DFT results

Formula; Case; Method; DOS within ~0.2 eV of EF [states/eV per atom]
SrSc4Zn5; (110) film, about 7 Å thick (on the ordered crystal's own axes), with Ca for the outermost Sr; HSE06 hybrid DFT; 0.626